Computed values

1. CH3F adsorbed on bare TiN(100), coverage 0.86 per nm², intact: rev-vdW-DF2 (remark: the same calculation in r2SCAN+rVV10 missed its lab check; the program warned about an electronic state) adsorption energy, negative when adsorption is favourable -0.39 eV
2. S at the Σ7 (321)[-111] symmetric tilt grain boundary in fcc Ir, substituting on the most compressed Ir site, one solute atom per 0.83 nm²: DFT (r2SCAN) (remark: this method missed its lab check) solute segregation energy, referenced to a substitutional site in bulk Ir (negative values favour segregation) -0.18 eV
3. unmodified (10-10) surface of B4-type (wurtzite) ZnO, reaction Zn* + Ga(CH3)3(g) → [1 Ga in Zn's place, with 1 CH3 adsorbed]* + Zn(CH3)2(g) at a top Zn atom (originally bonded to 3 O), 1.34 nm² surface cell: r²SCAN+rVV10 (remark: not checked against measurements) reaction energy of the conversion -1.07 eV
4. amorphous SiO₂ with 4.1 OH/nm², reaction O-H* + MoCl5 → O-MoCl4* + HCl at a full inhibitor layer of (dimethylamino)trimethylsilane (bound by SiMe3(NMe2) + H* → SiC3H9* + C2H7N; 2.8 per nm²), less one molecule per cell,, 1.45 nm² supercell: optB88-vdW//r²SCAN+rVV10 (remark: not checked against measurements; one patch of a glass that a learned potential made; the slab has a lower form) transition-state energy relative to the separated reactants 0.12 eV, Ea from the adsorbed state 0.98 eV, change in transition-state energy on inhibition, inhibited minus uninhibited, most favourable site on each surface 0.74 eV, net reaction energy with reactants and products at infinite separation 0.11 eV
5. lanthanum-doped Al₀.₇₅Sc₀.₂₅N, hexagonal BN-like polymorph with planarity enforced, 8.33% cation-site doping, -1% biaxial strain relative to the wurtzite phase's (0001) plane, one Al₃₂Sc₁₂La₄N₄₈ SQS cell: DFT (PBEsol) (remark: not checked against measurements) a-axis length 3.264 Å, lattice parameter c 4.655 Å
6. Si [No. 227], relaxed [111] tensile loading at a fixed hydrostatic pressure of 8 GPa, with the pressurized crystal as the stress and strain reference: DFT (r2SCAN) (remark: on a k-mesh that may miss the band edges) computed band-gap energy at 0% tensile elongation 0.66 eV, computed band-gap energy at 1% tensile elongation 0.61 eV, computed band-gap energy at 2.5% tensile elongation 0.51 eV, computed band-gap energy at 5% tensile elongation 0.30 eV, computed band-gap energy at 7.5% tensile elongation 0.10 eV, computed band-gap energy at 10% tensile elongation 0.00 eV
7. amorphous Si3N4 with 4.3 NH2 and 4.3 NH per nm², reaction [C4H11N]* + MoO2Cl2 → [C4H11N]·MoO2Cl2 at a full inhibitor layer of butylamine (bound by BuNH2 → C4H11N*; 1.7 per nm²), 1.16 nm² cell, gas at 10 Pa: transition-state theory on rev-vdW-DF2//r²SCAN+rVV10 (remark: not checked against measurements; an unconfirmed saddle; its edge-sharing tetrahedra may be unusually reactive; one patch of a glass that a learned potential made; the slab has a lower form; with estimated vibrations) activation energy for reaction out of the adsorbed state from the Arrhenius equation at 400 °C 0.79 eV, base-10 logarithm of the unimolecular rate constant from the adsorbed state in s⁻¹ at 400 °C 7.3, log10 of the reverse rate constant in s⁻¹ at 400 °C 9.5, base-10 logarithm of the reactive sticking coefficient, 400 °C 0.0
8. third transition state in the aqueous cleavage of the Si-C bond of Si(OH)3-CH2SiH3 (a cluster model of SiC or SiCO) by acid hydrolysis with H3O⁺, 2 further explicit waters, etchant at 1 mol/L, dissociative path; at this point: Si-O forms: ωB97M-V/SMD//B3LYP-D4 charge of the central Si in Knizia's intrinsic atomic orbital scheme 1.91 e, intrinsic atomic orbital (IAO) charge of the departing carbon -0.90 e